Simulation summary

Calculations on Y$_3$Ni$_7$Ge$_4$ (Immm, #71) with r2SCAN yield a calculated density of 7.53 g cm⁻³, a formation energy ΔE$_{cp}$ relative to the most competing phases of 83 meV/atom, a cohesive energy per atom of 4.88 eV atom⁻¹ and a N(E$_F$) of 0.55 per eV per atom.
Calculations on Mg$_2$HgS$_3$ (Fdd2, #43) with r2SCAN+rVV10 yield a calculated density of 4.09 g cm⁻³, a formation energy ΔE$_{cp}$ relative to the most competing phases of 54 meV/atom and a cohesive energy per atom of 3.42 eV atom⁻¹.
With r2SCAN, we obtain for sodalite-type Sr$_4$Al$_6$WO$_{16}$ (I-43m, #217) a calculated density of 3.65 g cm⁻³, a formation energy ΔE$_{cp}$ relative to the most competing phases of 22 meV/atom and a cohesive energy per atom of 6.25 eV atom⁻¹.
With PBEsol, we obtain for Hf$_4$C$_3$ (R-3m, #166) a calculated density of 12.80 g cm⁻³, a formation energy ΔE$_{cp}$ relative to the most competing phases of 42 meV/atom and a N(E$_F$) of 0.30 per eV per atom.
With r2SCAN, we obtain for DyPt3Si2 (C2/m) a calculated density of 13.35 g cm⁻³, a formation energy ΔE$_{cp}$ relative to the most competing phases of -9 meV/atom and a N(E$_F$) of 0.45 per eV per atom.
Calculations on TaCd$_7$Sn$_8$Sb$_8$As$_8$ (P1, #1) with r2SCAN+rVV10 yield a calculated density of 5.84 g cm⁻³, a formation energy ΔE$_{cp}$ relative to the most competing phases of 111 meV/atom, a cohesive energy per atom of 2.92 eV atom⁻¹ and a N(E$_F$) of 0.16 per eV per atom.
With r2SCAN+rVV10, we obtain for cinnabar-type mercuric selenide (P3$_2$21, #154) a calculated density of 8.89 g cm⁻³, a formation energy ΔE$_{cp}$ relative to the most competing phases of -157 meV/atom and a cohesive energy per atom of 1.98 eV atom⁻¹. Experiment gives HgSe (F-43m) a cohesive energy of 80 kcal/mol. Experiment gives HgSe (cubic, F-43m) a density of 8.21 g/cm³ (298 K).
With r2SCAN+rVV10, we obtain for BaAs$_2$P (C2/m, #12) a calculated density of 4.95 g cm⁻³, a formation energy ΔE$_{cp}$ relative to the most competing phases of 11 meV/atom and a cohesive energy per atom of 3.78 eV atom⁻¹.
Calculations on Ta$_{18}$PtGe$_{11}$ (C2, #5) with r2SCAN yield a calculated density of 14.22 g cm⁻³, a formation energy ΔE$_{cp}$ relative to the most competing phases of 70 meV/atom, a cohesive energy per atom of 6.75 eV atom⁻¹ and a N(E$_F$) of 0.45 per eV per atom.
With r2SCAN, we obtain for Ca$_2$ZnAsN (P4/mmm, #123) a calculated density of 4.21 g cm⁻³, a formation energy ΔE$_{cp}$ relative to the most competing phases of 88 meV/atom, a cohesive energy per atom of 3.62 eV atom⁻¹ and a N(E$_F$) of 0.06 per eV per atom.
Calculations on Y$_{16}$HgSi$_{31}$ (Fmm2, #42) with r2SCAN yield a calculated density of 4.47 g cm⁻³, a formation energy ΔE$_{cp}$ relative to the most competing phases of 92 meV/atom, a cohesive energy per atom of 4.95 eV atom⁻¹ and a N(E$_F$) of 0.52 per eV per atom.
Calculations on NaAlSe$_2$ (I4/mcm, #140) with r2SCAN yield a calculated density of 3.73 g cm⁻³, a formation energy ΔE$_{cp}$ relative to the most competing phases of 24 meV/atom and a cohesive energy per atom of 3.64 eV atom⁻¹.
With r2SCAN+rVV10, we obtain for Mo$_3$N$_2$ (Fddd, #70) a calculated density of 9.45 g cm⁻³, a formation energy ΔE$_{cp}$ relative to the most competing phases of 52 meV/atom, a cohesive energy per atom of 5.96 eV atom⁻¹ and a N(E$_F$) of 0.43 per eV per atom.
With r2SCAN, we obtain for Pb16MgZn3Ti4Nb8O48 (Cm) a calculated density of 8.05 g cm⁻³, a formation energy ΔE$_{cp}$ relative to the most competing phases of 31 meV/atom and a cohesive energy per atom of 5.45 eV atom⁻¹.
Calculations on Ni$_{31}$Si (I4/mmm, #139) with r2SCAN yield a calculated density of 9.12 g cm⁻³, a formation energy ΔE$_{cp}$ relative to the most competing phases of 12 meV/atom, a cohesive energy per atom of 4.70 eV atom⁻¹ and a N(E$_F$) of 1.24 per eV per atom.
With r2SCAN+rVV10, we obtain for Sr2MgCu2 (Immm) a calculated density of 4.16 g cm⁻³, a cohesive energy per atom of 2.80 eV atom⁻¹ and a N(E$_F$) of 0.548 per eV per atom.
Calculations on FeSc24Se23S24 (P1) with r2SCAN yield a calculated density of 4.04 g cm⁻³, a formation energy ΔE$_{cp}$ relative to the most competing phases of 95 meV/atom, a cohesive energy per atom of 4.89 eV atom⁻¹ and a N(E$_F$) of 0.00 per eV per atom.
Calculations on indium(III) antimonide-I (spin polarisation off) with r2SCAN+rVV10 yield a calculated density of 5.67 g cm⁻³ and a cohesive energy per atom of 2.92 eV atom⁻¹. Measurements on InSb (F-43m) find a density of 5.76 g/cm³ (solid at its melting point) and a cohesive energy of 523 kJ/mol, or 2.71 eV per atom.
With r2SCAN+rVV10, we obtain for K$_3$NaHf$_2$Se$_6$ (C2/m, #12) (spin polarisation off) a calculated density of 5.09 g cm⁻³ and a cohesive energy per atom of 4.38 eV atom⁻¹.
With r2SCAN, we obtain for SrPd$_3$O$_6$ (Cmmm, #65) a calculated density of 6.89 g cm⁻³, a formation energy ΔE$_{cp}$ relative to the most competing phases of -2 meV/atom and a cohesive energy per atom of 4.21 eV atom⁻¹.
Calculations on Bi5Pt2O12 (C2/m) with r2SCAN yield a calculated density of 9.78 g cm⁻³, a cohesive energy per atom of 4.04 eV atom⁻¹ and a N(E$_F$) of 0.29 per eV per atom.
Calculations on monoclinic Pt$_3$Si with r2SCAN yield a calculated density of 17.10 g cm⁻³, a formation energy ΔE$_{cp}$ relative to the most competing phases of 72 meV/atom, a cohesive energy per atom of 5.96 eV atom⁻¹ and a N(E$_F$) of 0.16 per eV per atom. Experimentally, it has a density of 17.56 g/cm³ (α, low-temperature, GePt3 type).
Calculations on alpha-GeSe (Pnma) (no spin) with r2SCAN+rVV10 yield a calculated density of 5.32 g cm⁻³ and a cohesive energy per atom of 3.59 eV atom⁻¹. Measurements on GeSe (Pnma) find a cohesive energy of 642 kJ/mol (heats of formation). Measurements on GeSe (orthorhombic, Pnma) find a density of 5.52 g/cm³.
With r2SCAN+U, we obtain for heterosite ferric phosphate a calculated density of 3.64 g cm⁻³ and a formation energy ΔE$_{cp}$ relative to the most competing phases of -22 meV/atom. In experiments on it, the density is 3.69 g/cm³ (η, crystal structure).